First-principles data

Within r2SCAN, orthorhombic K2SiOTe2 (Cmc21) is found to have a formation energy of -1.45 eV atom⁻¹.
Within r2SCAN+rVV10, orthorhombic Lu4Ni2C4N (Pmm2) is found to have a net spin moment of 0.00 μB/atom.
Sc2CN (R-3m) was studied in r2SCAN, where its crystallographic density Dx equals 3.98 g/cc, its energy above the convex hull of competing phases equals 204 meV per atom, its E_coh per atom equals 6.30 eV atom⁻¹ and its DOS at the Fermi level equals 0.42 per eV per atom.
NaBeAs2 (P4/nmm) was studied in r2SCAN+rVV10, where its smallest eigenvalue of the plasma frequency tensor equals 0.25 eV, its α_sol (flat surface) equals 37 %, its plasmonic figure of merit −ε′/ε″ at 633 nm equals 1.56, its reflectance (633 nm) equals 63 %, its daylight transmittance at a film thickness of 10 nm equals 62 % and its reflectance difference between polarizations at 633 nm equals 60 points.